Simulation summary

monoclinic NiAl5 (space group P2/m, #10) was studied in r²SCAN, where its enthalpy of formation equals -0.15 eV per atom.

Within GGA-PBEsol, trigonal PtCuAl3 (space group P3m1, #156) (remark: doubtful: it includes the strain energy of another functional's geometry) is found to have an enthalpy of formation of -0.59 eV per atom.